- Nb2W2As3P5 (space group Cm, monoclinic), +2% uniaxial strain along [010]: TPSS (remark: doubtful: the average over energy may be far from the value at the Fermi level itself, and can even change the other way) DOS near E_F (about ±0.4 eV) 0.318 states/eV per atom
- Cu2ScGaO4 (space group P312, trigonal): WC (remark: doubtful: it includes the strain energy of another functional's geometry) energy relative to the ordered P-3m1 structure 8.705 meV per atom